L12 PdAu3 [Pm-3m]; DFT-PBEsol (remark: without LO-TO splitting); highest phonon wavenumber at q = 0 (without LO–TO splitting) 175 cm^-1
Pt$_2$Pd$_2$SiGe$_3$ [Pm, #6]; MACE-MPA-0 (machine-learned potential) (remark: without LO-TO splitting); highest phonon wavenumber at q = 0 (without LO–TO splitting) 326 cm^-1